Simulation summary

Compound  Symmetry  Theory  Result
BaGd2ZnO5  No. 62  r2SCAN shifted to the HSE06 gap  refractive index at 589 nm (along a) 2.08; refractive index at 589 nm (along b) 2.06; refractive index at 589 nm (along c) 2.06
ordered K0.5Na1.5CuP  No. 6  r2SCAN shifted to the HSE06 gap  refractive index at 589 nm (at 36° from a) 2.67; refractive index at 589 nm (at 50° from c) 3.16; refractive index at 589 nm (along b) 5.11
Na2AgAsS4  I-4  r2SCAN+rVV10 shifted to the HSE06 gap  refractive index at 589 nm (across c) 2.50; refractive index at 589 nm (along c) 2.31
Na2Np2O7  No. 14  r2SCAN shifted to the HSE06 gap  refractive index at 589 nm (along b) 2.01; refractive index at 589 nm (nearly perpendicular to the ab plane) 2.04; refractive index at 589 nm (at 3° from a) 2.04
Na2LiCeF8  No. 10  r2SCAN shifted to the HSE06 gap  refractive index at 589 nm (along b) 1.49; refractive index at 589 nm (at 27° from c) 1.55; refractive index at 589 nm (at 15° from a) 1.67
C7H12Cl3NO4S  No. 2  r2SCAN+rVV10 shifted to the HSE06 gap  refractive index at 589 nm (at 32° from a) 1.64; refractive index at 589 nm (at 29° from c) 1.69; refractive index at 589 nm (at 14° from b) 1.74
CdGaAlSe3S  No. 1  r2SCAN+rVV10 shifted to the HSE06 gap  refractive index at 589 nm (at 22° from c) 2.53; refractive index at 589 nm (at 9° from a) 2.56; refractive index at 589 nm (at 17° from b) 2.57
Tl2CdSnO6  No. 146  r2SCAN shifted to the HSE06 gap  refractive index at 589 nm (across c) 2.59; refractive index at 589 nm (along c) 2.52
CuAuGa2Se4  I-4  r2SCAN shifted to the HSE06 gap  refractive index at 589 nm (across c) 3.33; refractive index at 589 nm (along c) 3.23
AgScSnSe3  No. 62  r2SCAN+rVV10 shifted to the HSE06 gap  refractive index at 589 nm (along a) 3.86; refractive index at 589 nm (along b) 4.57; refractive index at 589 nm (along c) 5.21
KBrCl6  No. 12  r2SCAN+rVV10 shifted to the HSE06 gap  refractive index at 589 nm (at 7° from c) 1.94; refractive index at 589 nm (along b) 1.96; refractive index at 589 nm (nearly perpendicular to the bc plane) 2.42
PbCd(SeO4)2  No. 148  r2SCAN shifted to the HSE06 gap  refractive index at 589 nm (across c) 1.96; refractive index at 589 nm (along c) 1.93
BiAlO3  No. 99  r2SCAN shifted to the HSE06 gap + SOC  refractive index at 589 nm (across c) 2.52; refractive index at 589 nm (along c) 2.24
Ba3ThSe7  No. 44  r2SCAN+rVV10 shifted to the HSE06 gap  refractive index at 589 nm (along a) 2.72; refractive index at 589 nm (along b) 2.64; refractive index at 589 nm (along c) 2.70
CuV2O6  No. 2  r2SCAN shifted to the HSE06 gap  refractive index at 589 nm (at 23° from a) 2.11; refractive index at 589 nm (at 22° from c) 2.26; refractive index at 589 nm (at 9° from b) 2.39
BaSrCaMgSi2O8  No. 156  r2SCAN shifted to the HSE06 gap  refractive index at 589 nm (across c) 1.75; refractive index at 589 nm (along c) 1.79
Cs3Na3CdBr8  R-3m  r2SCAN+rVV10 shifted to the HSE06 gap  refractive index at 589 nm (across c) 1.72; refractive index at 589 nm (along c) 1.74
NaSr3OsO6  No. 167  r2SCAN shifted to the HSE06 gap  refractive index at 589 nm (across c) 2.14; refractive index at 589 nm (along c) 2.16
C12H15NO8S  No. 4  r2SCAN+rVV10 shifted to the HSE06 gap  refractive index at 589 nm (at 3° from c) 1.57; refractive index at 589 nm (along b) 1.58; refractive index at 589 nm (nearly perpendicular to the bc plane) 1.64
Nd2Hf2O5S2  I4/mmm  r2SCAN shifted to the HSE06 gap  refractive index at 589 nm (across c) 2.26; refractive index at 589 nm (along c) 2.24
C26H22Ag2F14O4S2  P-1  r2SCAN+rVV10 shifted to the HSE06 gap  refractive index at 589 nm (at 32° from b) 1.58; refractive index at 589 nm (at 41° from a) 1.75; refractive index at 589 nm (at 15° from c) 1.77
BaNd2O4  No. 62  r2SCAN shifted to the HSE06 gap  refractive index at 589 nm (along a) 2.01; refractive index at 589 nm (along b) 2.05; refractive index at 589 nm (along c) 2.03
PmGaTeO6  No. 163  r2SCAN shifted to the HSE06 gap  refractive index at 589 nm (across c) 1.89; refractive index at 589 nm (along c) 1.88
C16H18CdN12O2S2  P-1  r2SCAN+rVV10 shifted to the HSE06 gap  refractive index at 589 nm (at 24° from a) 1.70; refractive index at 589 nm (at 9° from b) 1.90; refractive index at 589 nm (at 38° from c) 1.97